Computed values

[r2SCAN+rVV10] OH-terminated amorphous SiO2 (4.1 OH nm⁻²), reaction O-H* + MoO2Cl2 → O-MoO2Cl* + HCl at a full inhibitor layer of trimethoxy(phenyl)silane (bound by SiPh(OMe)3 + H* → SiC8H11O2* + CH4O; 2.1 per nm²), less one molecule per cell,, 1.45 nm² cell (remark: one patch of a glass that a learned potential made; the reference layer relaxed to a lower form; the slab has a lower form): reacting H–Cl bond distance at the saddle point = 1.46 Å, reacting Mo–O bond distance at the saddle point = 2.03 Å, reacting O–H bond distance at the saddle point = 1.34 Å, reacting Mo–Cl bond distance at the saddle point = 2.87 Å
[r2SCAN+rVV10] OH-terminated amorphous Al2O3 (7.2 OH nm⁻²), reaction O-H* + MoO2Cl2 → O-MoO2Cl* + HCl at a full inhibitor layer of trichloro(propyl)silane (bound by Si(nPr)Cl3 + H* → SiC3H7Cl2* + HCl; 2.7 per nm²), less one molecule per cell,, 1.11 nm² cell (remark: one patch of a glass that a learned potential made; the slab has a lower form): reacting H–Cl bond distance at the saddle point = 1.78 Å, reacting Mo–O bond distance at the saddle point = 1.97 Å, reacting O–H bond distance at the saddle point = 1.05 Å, reacting Mo–Cl bond distance at the saddle point = 2.69 Å